Computed values

| Crystal | Symmetry | Case | Theory | Remark | Result |
|---|---|---|---|---|---|
| SiSe2F5 | C2/m | +2.25% shear strain between [100] and [010] | r2SCAN+D3(BJ) | without LO-TO splitting | ω_max(Γ) 829 1/cm |
| K3TaSe3S | Cm | - | PET-OMAD-S (machine-learned potential) | without LO-TO splitting | ω_max(Γ) 427 1/cm |
| Y2Sc3AgSe8 | R3m | - | DFT-r2SCAN | - | direction-averaged hole mass mh (harmonic mean) 0.732 m_e |
| MgCd2Zn3Te6 | P3m1 | - | MACE-MPA-0 (machine-learned potential) | - | C44 12.67 GPa; Poisson's ratio (Voigt–Reuss–Hill average) 0.327; polycrystalline P-wave velocity 3.403 km s⁻¹; S-wave velocity of the polycrystalline material 1.726 km s⁻¹; Debye temperature from elastic wave velocities 179.8 K |
| BaIrNiAs2 | I-4m2 | - | HSEsol+SOC | - | mean atomic volume 20.0 A^3/atom |
| HfP2 | P6/mmm | - | DFT-r2SCAN | - | mean atomic volume 16.0 A^3/atom |
| ordered AlP0.75As0.25 | P-4m2 | - | DFT-r2SCAN | - | lowest q = 0 optical phonon frequency ν_opt (minus sign if imaginary) 103.4 1/cm |
| Fr2Ag2TiTe4 | C222 | - | PET-MAD-S 1.6+D3(BJ) (machine-learned potential) | - | formation enthalpy -0.82 eV/atom |
| ordered Ge0.75Si0.25C | P-6m2 | - | DFT-HSE06 | - | calculated lowest direct band-gap energy E_dir 2.282 eV |
| Pb5SnTe6 | C2/m | - | DFT-r2SCAN | - | direction-averaged hole mass mh (harmonic mean) 0.116 m_e |
| Ga2MoWO8F2 | P-4m2 | -1.6% uniaxial strain along [100] | DFT-PBEsol | - | mean atomic volume 13.1 A^3/atom |
| Sn2PbSi | P-6m2 | -1% uniaxial strain along [0001] | DFT-r2SCAN | - | calculated band-gap energy 0.00 eV |
| MgTi2O4 | Fd-3m | +3% biaxial strain in the (110) plane, other dimensions held | TM | - | density of states within about 0.4 eV of the Fermi energy 0.658 states/eV per atom; strain energy 22.23 meV atom⁻¹; mean biaxial stress (tension positive) 10.75 GPa |
| Ag2CuSbSe4 | I-42m | - | DFT-PBEsol | - | mean atomic volume 25.0 A^3/atom |
| Mg2Hg4Se3S3 | P1 | - | DFT-r2SCAN | - | me* 0.11 m_e |
| Ga3InP3Sb | Amm2 | - | MACE-MPA-0 (machine-learned potential) | without LO-TO splitting | ω_max(Γ) 343 1/cm |